RPBE predicts that boundary diffusion of N in fcc Rh along the Σ11 (113)[1-10] symmetric tilt boundary (remark: the same calculation in r2SCAN missed its lab check) has an activation energy including any defect formation (along [1-10]) of 0.79 eV, an activation energy including any defect formation (along [33-2]) of 0.87 eV, an activation energy in the easiest direction minus the bulk's of -0.34 eV and an activation energy in the easiest direction minus the bulk's, plus the segregation energy of -0.78 eV. LAK ΔSCF on r2SCAN geometries gives an In atom (neighbours O at 2.12, 2.16, 2.21, 2.41, 2.50 and 2.55 Å; H at 1.92 Å; nearest metal Ga at 2.97 Å; 1.92 Å from the defect) at interstitial H (charge -1; as H on metal; nearest metals In at 1.9 Å, In at 2.0 Å, Ga at 2.8 Å, Ga at 3.0 Å and In at 3.3 Å) in amorphous In-Ga-Zn-O (In:Ga:Zn = 2:2:1) (remark: not checked against measurements; a learned potential made the glass; usually not the lowest form at this charge; without the cell's charged background, about 0.2 eV higher per unit of positive charge) a core-level In 3d binding-energy shift (relative to its element's mean in the defect-free film) of -0.02 eV. rev-vdW-DF2 predicts that the reaction Mo(N(CH3)2)4* → Mo(N(CH3)2)3* + N(CH3)2* on Si-terminated hexagonal MoSi2(10-11) (remark: this method puts whole depositions too far uphill) has a reaction energy (each species adsorbed separately) of -1.49 eV. optB88-vdW//rev-vdW-DF2 gives the dissociation of adsorbed NH2N into adsorbed NH2 and N on Ru(10-15) (remark: not checked against measurements) a reaction energy (each species adsorbed separately) of -2.07 eV. r2SCAN+rVV10//rev-vdW-DF2 predicts that the reaction 3 MoH2Cp2(g) + 1/3 Si3H8(g) → Mo3Si(s) + 6 CpH(g) + 4/3 H2(g) (remark: this method missed its lab check, putting depositions too far uphill) has an electronic reaction energy of -0.56 eV, a reaction free energy with each gas at 1 bar (200 °C) of -3.41 eV, a reaction free energy with each gas at 1 bar (300 °C) of -4.04 eV and a reaction free energy with each gas at 1 bar (400 °C) of -4.65 eV. HSE06//r2SCAN+rVV10 predicts that hydroxylated monoclinic HfO2(-111), with 2.3 terminal OH and 2.3 bridging OH per nm², after adsorbing 3.1 HF per nm² (1.31 nm² cell) has a shift of the vacuum level from the unmodified surface (against the potential deep in the slab) of 0.06 eV. r2SCAN+rVV10 predicts that a C atom (in a molecule with no bond to the surface; bonded to H and 2 C; one of 5 alike) of intact adsorbed PhSH on α-cristobalite SiO2(101) with 4.9 Q³ silanols/nm² (coverage 0.61 per nm²) has a bond length C-H of 1.08 Å, a shortest bond length C-C of 1.39 Å, a longest bond length C-C of 1.40 Å and a height above the adsorbate-free surface's top heavy atom of 1.4 Å. ωB97M-V//ωB97X-D3(BJ) gives the gas-phase dissociation GeH2(NMe3) → GeH(NMe3) + H (remark: not checked against measurements) a bond dissociation energy at 0 K of 3.03 eV. r2SCAN on r2SCAN+rVV10 geometries gives one CO2 molecule in organosilicate glass (SiCOH) with two methyl groups to three Si (modelled as Si27C18O45H54) (at one cell's bottleneck, centred 2.02 Å from the nearest atom of the undisturbed glass, closest contact O to H 2.14 Å) (remark: not checked against measurements; the glass is a bond-switching model) a barrier to permeation (highest point of the easiest path through the glass, relative to the free gas) of 0.57 eV and a barrier to diffusion (highest point of the easiest path through the glass, relative to the lowest site) of 0.62 eV. r2SCAN+SOC + Boltzmann transport with a constant mean free path predicts that orthorhombic NiNbP2 (Pnma) (r2SCAN structure, axes b < a < c) (remark: not checked against measurements) has a transverse orbital magnetoresistance Δρ/ρ (averaged over three axes, with field times mean free path at 100 T nm) of 3.4 %, a transverse orbital magnetoresistance Δρ/ρ (averaged over three axes, with field times mean free path at 1000 T nm) of 80 %, a longitudinal orbital magnetoresistance Δρ/ρ (averaged over three axes, with field times mean free path at 100 T nm) of 0.75 % and a longitudinal orbital magnetoresistance Δρ/ρ (averaged over three axes, with field times mean free path at 1000 T nm) of 13 %. r2SCAN molecular dynamics gives one impact of a neutral 25 eV He atom on bare W(100) slab (incident along the normal, on a line that passes 1.18 Å from W at the top and 1.37 Å from W 1.5 Å below the top, slab at 0 K, depths below the host's highest atom, negative above it) (remark: one trajectory, not a mean) a distance from the projectile to its nearest atom (at 53.3 fs) of 3.93 Å. rev-vdW-DF2 predicts that an ordered monolayer of the thiol C4H10S (R-SH → RS* + ½ H2, R = butyl) on (111) face of bare copper (4.55 molecules per nm², 1 per cell) (remark: this kind of calculation missed its lab check; without the metal adatoms that real thiolates bind; such tilts were far too large) has a tilt of the tails from the surface normal of 40 degrees. BEEF-vdW on rescaled rev-vdW-DF2 geometries gives Al in place of one Co atom 0.2 Å below the Al/Co-terminated CoAl(110) surface (remark: the same calculation in rev-vdW-DF2 missed its lab check on pure metals) a substitution energy (Al taken from solid Al, Co returned to ferromagnetic solid Co) of 0.01 eV and a segregation energy (from the like site 4.1 Å deep, negative if this site is favored) of -1.70 eV. HSE06 predicts that O substituting for C neighboring a missing C atom in 4H-carborundum (P63mc) (4H polytype, charge -1, spin 1/2, on the hexagonal site of C and the quasi-cubic site of C, about Cs symmetry, nucleus: Si with 3 C at 1.89 to 1.94 Å and 1 Si at 2.30 Å, 2.3 Å from the atom with the most spin) has a net spin on the atom (in its Voronoi cell) of 0.015 electrons, a net s spin on the atom (in its PAW sphere) of -0.003 electrons, a net p spin on the atom (in its PAW sphere) of -0.003 electrons and a net d spin on the atom (in its PAW sphere) of 0.006 electrons. r2SCAN predicts that interfacial In in the Mo(110)/Al2O3(0001) coincidence interface (alpha polymorph of Al2O3, Al-terminated) (substituting on the most compressed Mo site, one solute atom per 0.77 nm², matched at 11:4 surface cells, rotated by 7.1°, Al2O3 strained by 2.4% and -3.9%) (remark: not checked against measurements; an idealized interface, with no sites tried inside the Al2O3; the cell's two interfaces act on each other across the thin layer) has a segregation energy from a substitutional site in bulk Mo (negative if bound) of 0.36 eV. r2SCAN predicts that a Ga atom (bonded to 4 O at 1.83 to 1.88 Å) in amorphous In-Ga oxide (In:Ga = 1:1) (defect-free, quenched sample 2) (remark: such values missed their lab check; a learned potential made the glass) has a quadrupole coupling C_Q of ⁷¹Ga of 14.1 MHz and a field-gradient asymmetry η of 0.39. optB86b-vdW on r2SCAN geometries predicts that Ga migration by the interstitial mechanism in NiSi (Pnma) (axes b < a < c) (remark: not checked against measurements) has a migration barrier (along [010]) of 1.33 eV, a migration barrier (within the (100) plane) of 1.67 eV, a migration barrier (in all three dimensions) of 1.86 eV and a solution energy at the highest saddle (against bulk Ga) of 4.00 eV. HSE06 gives an N atom (bonded to 3 Ga at 1.93 to 1.97 Å and 1 Al at 1.98 Å; 3.5 Å from the defect's centre; 0.8 Å into the GaN from the interface at the N face (000-1) of GaN) at interstitial H (charge +1; 2.3 Å into the GaN from the interface at the N face (000-1) of GaN) in a stack of Al2O3 on (0001) GaN (remark: one small model of the interface; the glass has partly ordered) an intrinsic-atomic-orbital (IAO) charge of N (ground state) of -0.88 e. transition-state theory on ωB97M-V gives the gas-phase reaction CdH2 → Cd + H2 (remark: not checked against measurements; spin-contaminated) a log10 of the high-pressure rate constant in s⁻¹ (200 °C) of -20.3, a log10 of the high-pressure rate constant in s⁻¹ (300 °C) of -14.2 and a log10 of the high-pressure rate constant in s⁻¹ (400 °C) of -9.9. r2SCAN+rVV10//rev-vdW-DF2 predicts that B_ad on Ni(111) (remark: the same calculation in rev-vdW-DF2 missed its lab check) has a formation energy (against BH3(g) and H2(g)) of -0.49 eV. r2SCAN+rVV10//rev-vdW-DF2 gives COH* dissociation into OH* and C* on the Al/Ni-terminated NiAl(110) surface (remark: not checked against measurements) a reaction energy (each species adsorbed separately) of -1.06 eV. r2SCAN molecular dynamics gives the recoil ejection of AlF from the surface of fluorinated α-Al2O3(0001), with 5.1 terminal F and 5.1 bridging F per nm² (kick along the outward normal to the group AlF as a whole, which has 2 Al-O and 1 Al-F bonds to the surface and whose Al lies 1.61 Å below the highest atom, 1.37 nm² cell at 0 K, one trajectory after a recoil of 14.15 eV) a magnetic moment within the AlF's atomic spheres (at 7.04 fs) of 0.00 μB, a magnetic moment within the AlF's atomic spheres (at 14.48 fs) of 0.00 μB, a magnetic moment within the AlF's atomic spheres (at 23.37 fs) of 0.00 μB, a magnetic moment within the AlF's atomic spheres (at 37.62 fs) of 0.37 μB, a magnetic moment within the AlF's atomic spheres (at 50.63 fs) of 0.35 μB and a magnetic moment within the AlF's atomic spheres (at 66.79 fs) of 0.32 μB. scalar-relativistic r2SCAN gives a single gas-phase pair of neutral Na and Ru atoms (lowest electronic state found) a highest occupied orbital energy (0.2 Å apart) of -4.10 eV, a highest occupied orbital energy (0.25 Å apart) of -3.31 eV, a highest occupied orbital energy (0.3 Å apart) of -3.48 eV, a highest occupied orbital energy (0.35 Å apart) of -3.88 eV, a highest occupied orbital energy (0.4 Å apart) of -4.43 eV and a highest occupied orbital energy (0.45 Å apart) of -4.90 eV. r2SCAN-D4//ωB97X-D3(BJ) gives the gas-phase dissociative ionization e⁻ + SiH3O → Si(O)H2⁺ + H + 2 e⁻ (parent molecule: siloxy radical) (remark: not checked against measurements) a thermochemical threshold energy at 0 K of 11.79 eV. r2SCAN gives Ta on Ti's site in amorphous Ti42Si8N50 (mean over sites) (remark: a learned potential made the glass) a Bader charge of Ta of 1.94 e, a Bader volume of Ta of 12.4 Å³, a magnetic moment of Ta of 0.0 μB and a distance from Ta to its nearest atom of 2.04 Å. ωB97M-V/SMD//B3LYP-D4 gives the third transition state in the aqueous cleavage of the Si-N bond of Si(NH2)2(OH)-NHSiH3 (a cluster model of silicon nitride) by acid hydrolysis with H3O⁺ (3 further explicit waters, etchant at 1 mol/L, associative path; at this point: Si-O forms) a Si-N Wiberg bond order (bond to the leaving group) of 0.71, an intrinsic atomic orbital charge on the central Si of 1.77 e, an intrinsic atomic orbital charge on the leaving N of -1.20 e and a Si-O Wiberg bond order (forming bond) of 0.17. HISS predicts that an O vacancy near the interface of La-doped HfO2/SiO2 on Si(001) (0.2 Å into the amorphous HfO2 from interface 2, the first interface of SiO2 with HfO2, total charge 0, reaction: the O vacancy + H2 → 2 H on its cations) (remark: one path at one site in one model; the bonds that change differ from those named; not checked against measurements) has an energy of the initial state relative to the neutral site alone and H2 in the gas of 0.63 eV, an energy of the transition state relative to the neutral site alone and H2 in the gas of 0.96 eV and an energy of the final state relative to the neutral site alone and H2 in the gas of 0.19 eV. r2SCAN+rVV10 predicts that a parallel bilayer of PtS2 on GaS with its upper layer shifted 5/6 of the cell's long diagonal from AbbA AbC stacking (sites lettered from the bottom, anions in capitals, strained to a common lattice, AbbA BcA is at 1/3) (remark: not checked against measurements) has an energy relative to AbbA BcA stacking of 49.65 meV per unit cell, an interlayer spacing between the facing atomic planes of 3.485 Å and an electrostatic potential step (vacuum above minus below) of -74.3 mV. r2SCAN+rVV10 predicts that a-InGaZnO4 with surface OH (rearranged structure) after OH → Cl exchange at 1.7 sites/nm² (1.16 nm² cell) (remark: one patch of a glass that a learned potential made) has a mean Bader charge (added Cl bonded to 1 Ga) of -0.62 e and a mean Cl-Ga bond length (added Cl bonded to 1 Ga) of 2.158 Å. r2SCAN ΔSCF on HSE06+D3(BJ) geometries predicts that an O atom (bonded to 1 H at 0.95 Å and 2 Al at 1.77 to 1.98 Å; 3.0 Å from the defect's centre; 2.2 Å into the amorphous Al2O3 from the interface) at an O dangling bond (backed by one Al) with F in place of the O (charge 0; 0.8 Å into the amorphous Al2O3 from the interface) in a stack of a-Al2O3 on monolayer MoS2 (remark: atoms' shifts narrowly missed their lab check; one small model of the interface) has a core-level O 1s binding-energy shift (relative to the mean line inside the amorphous Al2O3 without the defect) of 1.57 eV. LDA predicts that polar orthorhombic (Pca21) HfO2 with uncompensated vacancies on 3.12% of the O sites ((001) film at 0% biaxial strain, Hf32O62 cell, single domain, axis 1 the long one and 3 along the polarization as counted from fluorite) (remark: not checked against measurements) has a piezoelectric constant d33,f of a clamped film (along its normal) of -4.83 pm/V. transition-state theory on rev-vdW-DF2//r2SCAN+rVV10 gives the reaction [C2H3O2]* + MoCl5 → Cl* + [C2H3O2]MoCl4* at a full inhibitor layer of acetic acid (bound by AcOH → C2H3O2* + ½ H2; 7.2 per nm²), less one molecule per cell, on bare platinum(111) (1.67 nm² cell, gas at 10 Pa) (remark: not checked against measurements; a product has no bond to the surface, and might desorb; each molecule is taken to wait as the bound ion; with estimated vibrations) a log10 of the reverse rate constant in s⁻¹ (400 °C) of 3.8.